Simulation summary

| crystal | symmetry | system | functional | remark | E_surf [J/m²] |
|---|---|---|---|---|---|
| S5Sc5Si | C2/m | (100)-oriented surface, slab thickness = 11.0 Å | GGA-PBEsol | - | 1.61 |
| intermetallic MgSc5Ir4 | P4/mmm | (110)-oriented surface, slab thickness = 8.9 Å | r2SCAN+D3(BJ) | - | 2.03 |
| GeNi3PdSi | P3m1 | (11-20)-oriented surface, slab thickness = 7.9 Å | r2SCAN+rVV10 | doubtful: it includes the strain energy of another functional's geometry | 1.82 |
| intermetallic ScAuIn | P63/mmc | (11-20)-oriented surface, slab thickness = 9.5 Å | PET-OMat-S (machine-learned potential) | - | 0.99 |